Task: estimate the r²SCAN+U result for MnPo2O6 (P2_1/c).
Answer: mean Bader basin volume V_Bader of Mn 6.4 Å³, mean Bader basin volume V_Bader of Po 17.6 Å³ and mean Bader basin volume V_Bader of O 14.0 Å³

Task: estimate the r2SCAN result for BaCr2S3 (Cmcm).
Answer: mean Bader basin volume V_Bader of Ba 27.8 Å³, mean Bader basin volume V_Bader of Cr 11.8 Å³ and mean Bader basin volume V_Bader of S 28.2 Å³

Q: What does r²SCAN+U give for Ag2CrF7 (C2/c)?
A: The mean Bader basin volume V_Bader of Ag is 16.6 Å³, the mean Bader basin volume V_Bader of Cr is 6.7 Å³ and the mean Bader basin volume V_Bader of F is 12.0 Å³.

Task: estimate the r2SCAN result for AgCrZrS4 (Cm).
Answer: mean Bader basin volume V_Bader of Ag 18.7 Å³, mean Bader basin volume V_Bader of Cr 9.9 Å³, mean Bader basin volume V_Bader of Zr 12.1 Å³ and mean Bader basin volume V_Bader of S 25.4 Å³

Q: What does r²SCAN+U give for BaV3(BO3)4 (P1)?
A: The mean Bader basin volume V_Bader of Ba is 20.9 Å³, the mean Bader basin volume V_Bader of V is 7.8 Å³, the mean Bader basin volume V_Bader of B is 1.5 Å³ and the mean Bader basin volume V_Bader of O is 13.3 Å³.

Q: What does r2SCAN give for LiMgVO4 (Cmcm)?
A: The mean Bader basin volume V_Bader of Li is 3.2 Å³, the mean Bader basin volume V_Bader of Mg is 4.8 Å³, the mean Bader basin volume V_Bader of V is 7.4 Å³ and the mean Bader basin volume V_Bader of O is 14.9 Å³.

Task: estimate the r2SCAN result for Sc6Ge2Se3S (C2/m).
Answer: mean Bader basin volume V_Bader of Sc 11.3 Å³, mean Bader basin volume V_Bader of Ge 29.9 Å³, mean Bader basin volume V_Bader of Se 29.6 Å³ and mean Bader basin volume V_Bader of S 26.2 Å³

Q: What does r2SCAN give for Sc3MgPd4 (R-3m)?
A: The mean Bader basin volume V_Bader of Sc is 10.7 Å³, the mean Bader basin volume V_Bader of Mg is 6.0 Å³ and the mean Bader basin volume V_Bader of Pd is 25.3 Å³.

Task: estimate the r2SCAN result for TiCuB (Cmcm).
Answer: mean Bader basin volume V_Bader of Ti 9.0 Å³, mean Bader basin volume V_Bader of Cu 13.7 Å³ and mean Bader basin volume V_Bader of B 9.7 Å³

Task: estimate the r2SCAN result for Zr2TaGe2 (P4/mbm).
Answer: mean Bader basin volume V_Bader of Zr 14.8 Å³, mean Bader basin volume V_Bader of Ta 20.8 Å³ and mean Bader basin volume V_Bader of Ge 20.8 Å³

Task: estimate the r²SCAN+rVV10 result for NiP2Se6 (C2).
Answer: mean Bader basin volume V_Bader of Ni 10.9 Å³, mean Bader basin volume V_Bader of P 14.8 Å³ and mean Bader basin volume V_Bader of Se 28.4 Å³

Q: What does r²SCAN+rVV10 give for Cs2GeI2Br2 (I4/mmm)?
A: The mean Bader basin volume V_Bader of Cs is 39.4 Å³, the mean Bader basin volume V_Bader of Ge is 17.9 Å³, the mean Bader basin volume V_Bader of I is 56.6 Å³ and the mean Bader basin volume V_Bader of Br is 35.1 Å³.